Simulation summary

| compound | space group | system | method | remark | result |
|---|---|---|---|---|---|
| Nb3Ru7Ir2 | P-4m2 | neutral Nb vacancy (next to 4 Ir and 8 Ru), 48-atom cell | DFT (PBEsol) | doubtful: the average over energy may be far from the value at the Fermi level itself, and can even change the other way | density of states within about 0.4 eV of the Fermi energy 1.045 states/eV per atom |
| HgZn2Se3 | Cc | (010) surface, 18.5 Å film | OFR2 | - | ionisation energy 5.5 eV |